We ran RPBE//rev-vdW-DF2 on CH3CHOH(a) → CH3COH(a) + H(a) on the Rh(111) facet and found that its activation barrier from the adsorbed reactant is 0.50 eV. We ran harmonic transition-state theory on r²SCAN+rVV10//rev-vdW-DF2 on the reaction Ti(N(CH3)2)(NH)* → Ti(N(CH3)2)N* + H* on N/Ti-terminated TiN(100) (remark: the same calculation in rev-vdW-DF2 missed its lab check on barriers; the barrier may be too low, as DFT didn't follow the whole path) and found that its log10 of the forward rate constant in s⁻¹ (200 °C) is 3.0, its log10 of the forward rate constant in s⁻¹ (300 °C) is 4.7, its log10 of the forward rate constant in s⁻¹ (400 °C) is 5.9 and its log10 of the backward rate constant in s⁻¹ (300 °C, per site at unit coverages) is 11.1. We ran HSE06 (relaxed in HSE06) on interstitial F in amorphous In-Ga-Zn oxide (In:Ga:Zn = 1:3:2) (at a site where it rests at charge -1 as a fluoride ion, with F bonded to Zn at 2.07 Å, Zn at 2.11 Å, In at 2.16 Å, Fermi level at the conduction band minimum, against ½F2) (remark: a learned potential made the glass; not checked against measurements; one site in one model) and found that its formation energy (charge -1) is -3.37 eV. When CH2C(CH2)OH/Ir(111) is calculated with rev-vdW-DF2, the shortest bond from adsorbate C to surface Ir is 2.18 Å, the longest C-H bond length within the adsorbate is 1.10 Å, the C-C bond length within the adsorbate is 1.44 Å, the C-O bond length within the adsorbate is 1.35 Å and the O-H bond length within the adsorbate is 0.98 Å. When the gas-phase ion-pair formation e⁻ + Sb(OMe)3 → Sb(OMe)2⁺ + OCH3⁻ + e⁻ is calculated with ωB97M-V//ωB97X-D3(BJ) (remark: not checked against measurements), the thermochemical threshold energy at 0 K is 8.74 eV. We ran ωB97M-V//ωB97X-D3(BJ) on gaseous Ta(OEt)⁺ (quartet, cation of: ethoxotantalum) (remark: the doublet is spin-contaminated, so the true gap may differ much; a ground state's spin is unsure) and found that its electronic energy of the doublet relative to the quartet is 0.01 eV. We ran PBE0-D3(BJ)/SMD//B3LYP-D4 with 12 explicit outer waters on the acid-base equilibrium [OsO4(OH)]⁻ + H2O ⇌ H⁺ + [OsO4(OH)2]²⁻ in water (remark: the same calculation in ωB97M-V/SMD missed its lab check; the method's mean absolute error on like measurements is 2.2 log units) and found that its pKa at 25 °C is 15.2. We ran DD-PBE0 on HSE06 geometries on substitutional Cu in diamond cubic Si (charge -2, spin 1/2, about Cs symmetry, nucleus: Si with 4 Si at 2.36 to 2.37 Å, 5.72 Å from the atom with the most spin, mean of 2 alike) (remark: the isotropic part lacks core polarization) and found that its isotropic ²⁹Si hyperfine coupling a is -26.8 MHz and its axial ²⁹Si hyperfine coupling b (A∥ = a + 2b) is -4.14 MHz. We ran HISS on a Si dangling bond (backed by three O) with added H near the interface of nitrided SiO2 on Si(110) (6.1 Å into the amorphous SiO2 from interface 1) (remark: one site in one model; shallow levels aren't counted; a lower structure may be missing) and found that its stable charge across the gap of Si is 0.00 e. When HfO2 (polar orthorhombic Pca2₁) doped with La on 6.25% of the cation sublattice and charge-balanced by vacancies on 1.56% of O sites ((001) film at -3% biaxial strain, one quasi-random Hf30La2O63 cell, single domain, axis 1 the long one and 3 along the polarization as counted from fluorite) is calculated with PBEsol (remark: not checked against measurements), the elastic constant C44 is 88 GPa, the elastic constant C55 is 92 GPa and the elastic constant C66 is 135 GPa. When the gas-phase reaction ZrCp2Cl2 + H2O → ZrCp2Cl(OH) + HCl is calculated with transition-state theory on ωB97M(2)//PBE0-D3(BJ) (remark: not checked against measurements; the saddle lies below the separated products; the barrier from the reactants' complex may be much higher), the log10 of the rate per molecule in s⁻¹ under 100 Pa of the co-reactant (200 °C) is -1.5, the log10 of the rate per molecule in s⁻¹ under 100 Pa of the co-reactant (300 °C) is -0.9 and the log10 of the rate per molecule in s⁻¹ under 100 Pa of the co-reactant (400 °C) is -0.5. We ran HISS + one-dimensional multiphonon theory with HSE06 coupling on an O substitutional on N in β-Si3N4 (P63/m) (on the N site with 3 Si neighbours at a mean 1.73 Å, net spin 1 μB at charge 0 and 0 μB at charge -1) (remark: one charge is never the lowest (negative U); such values missed their lab check badly, and real capture can be far faster) and found that its direct multiphonon capture cross-section at 300 K (electron capture at charge 0) is 2.3e-17 cm². We ran HSE06 on an oxygen divacancy in alpha-quartz GeO2 (charge -1, spin 1/2, about C2 symmetry, nucleus: O with 2 Ge at 1.71 to 1.83 Å, 1.83 Å from the atom with the most spin, mean of 2 alike) and found that its principal ¹⁷O hyperfine value (smallest in size) is -4.35 MHz, its principal ¹⁷O hyperfine value (middle in size) is 6.64 MHz, its principal ¹⁷O hyperfine value (largest in size) is 6.88 MHz and its core-polarization part of the isotropic ¹⁷O hyperfine coupling is 2.68 MHz. When an O atom (neighbours In at 2.08 Å (which has 5 O), In at 2.14 Å (5 O), In at 2.20 Å (6 O); 2.54 Å from the defect) at interstitial H (charge -1; as H on metal; nearest metals In at 1.9 Å, In at 1.9 Å, In at 2.4 Å, Zn at 2.7 Å and In at 3.0 Å) in amorphous multicomponent oxide with In, Ga and Zn cations in a mole ratio of 10:1:1 is calculated with r2SCAN (remark: such values missed their lab check; a learned potential made the glass; usually not the lowest form at this charge), the quadrupole coupling C_Q of ¹⁷O is 5.12 MHz and the field-gradient asymmetry η is 0.07. When gaseous GeH3Br (name: bromogermane) is calculated with ωB97M-V//ωB97X-D3(BJ), the Br 4p share of the orbital emptied by vertical ionization is 89 %, the H 1s share of the orbital emptied by vertical ionization is 10 % and the root-mean-square radius of the orbital emptied by vertical ionization is 1.6 Å. We ran B2GP-PLYP-D3(BJ)//ωB97X-D3(BJ) on ion-pair production in the gas phase (e + C6F6 → C6F5⁺ + F⁻ + e) (parent molecule: hexafluorobenzene) (remark: not checked against measurements; a ground state's spin is unsure) and found that its thermochemical threshold energy at 0 K is 11.55 eV. We ran harmonic transition-state theory on r²SCAN+rVV10//rev-vdW-DF2 on SiBr3CH3(a) → SiBr2CH3(a) + Br(a) on the W(110) facet (remark: the same calculation in rev-vdW-DF2 missed its lab check on barriers) and found that its log10 of the forward rate constant in s⁻¹ (200 °C) is 11.2, its log10 of the forward rate constant in s⁻¹ (300 °C) is 11.5, its log10 of the forward rate constant in s⁻¹ (400 °C) is 11.7, its log10 of the backward rate constant in s⁻¹ (300 °C, per site at unit coverages) is -13.5 and its log10 of the reaction probability per collision from the gas (300 °C) is 0.0. We ran a mean-field microkinetic model on RPBE//rev-vdW-DF2 (worse than guessing on published processes) on thermal ALD of TaSi2 on Si-terminated TaSi2(10-12) from TaF5, then SiCl4, then H2 (doses: 10 Pa for 2 s then 100 Pa for 10 s then 100 Pa for 10 s, with 5 s purges) (remark: this model missed its lab check; some by-products' volatility is assumed; no growth of TaSi2; that may be false, as this functional puts deposition too far uphill) and found that its net Si growth per cycle (400 °C) is 0.00 atoms/nm² and its net Ta growth per cycle (400 °C) is 0.00 atoms/nm². When gaseous C6H5Cl⁺ (doublet, cation of: chlorobenzene) is calculated with ωB97X-D3(BJ), the Hirshfeld charge on the Cl atom is 0.23 e, the Hirshfeld charge on the C atom that bears no H is 0.09 e, the least positive Hirshfeld charge on one CH group is 0.12 e, the most positive Hirshfeld charge on one CH group is 0.20 e, the Hirshfeld spin population on the Cl atom is 0.21 and the Hirshfeld spin population on the C atom that bears no H is 0.24. When an In atom (bonded to 5 O; 3.87 Å from the defect) at interstitial H (charge -1; as a hydroxyl; nearest metals In at 2.7 Å, In at 2.7 Å, In at 2.7 Å, In at 2.8 Å and In at 2.9 Å) in amorphous In-Ga oxide (In:Ga = 3:1) is calculated with LAK on r²SCAN geometries (remark: such values missed their lab check, which had only other elements; a learned potential made the glass; it may ionize in a larger cell; metals trap two of the electrons, and in HSE06 such forms are almost never as stable as charge +1), the quadrupole coupling C_Q of ¹¹⁵In is -142 MHz. We ran HSE06 on r²SCAN geometries on an O atom (neighbours Ga at 1.83 Å (which has 3 O), In at 2.15 Å (5 O), In at 2.20 Å (6 O); 2.89 Å from the defect) at an O vacancy (charge +1; the missing O was bonded to 3 Ga; nearest metals Ga at 1.9 Å, Ga at 2.2 Å, Ga at 2.2 Å, Ga at 3.3 Å and In at 3.3 Å) in amorphous In-Ga oxide (In:Ga = 1:1) (remark: a learned potential made the glass; it may ionize in a larger cell; this form is never the stable one in HSE06) and found that its net s spin on the atom (in its PAW sphere) is 0.006 electrons and its net p spin on the atom (in its PAW sphere) is 0.037 electrons. We ran rev-vdW-DF2//r²SCAN+rVV10 on the reaction [C6H4N3]* + MoO2Cl2 → Cl* + [C6H4N3]MoO2Cl at a full inhibitor layer of benzotriazole (bound by benzotriazole + OH* → C6H4N3* + H2O; 3.6 per nm²), less one molecule per cell, on amorphous Al2O3 with 7.2 OH per nm² (1.11 nm² cell) (remark: not checked against measurements; one patch of a glass that a learned potential made; the slab has a lower form) and found that its reaction energy (from the separated reactants to the adsorbed products) is -0.03 eV and its reaction energy (from the separated reactants to the separated products) is 0.80 eV. We ran rev-vdW-DF2 on a substitutional nitrogen impurity on a host site 0.7 Å below the stepped (321) face of molybdenum (N relaxes off the site) (remark: metastable, as the impurity lies lower away from the site) and found that its height of N above the clean surface's top atoms is -1.00 Å, its displacement of N from the lattice site is 1.27 Å, its distance from N to the nearest Mo is 2.04 Å, its Bader charge of N is -1.26 e and its largest displacement of a host atom is 0.24 Å. We ran r²SCAN+rVV10 on Si(nPr)Cl3 adsorbed on Co(0001), with a full layer of H in fcc hollows (coverage 1.19 per nm², intact) (remark: not checked against measurements) and found that its adsorption energy (negative if bound) is -0.61 eV.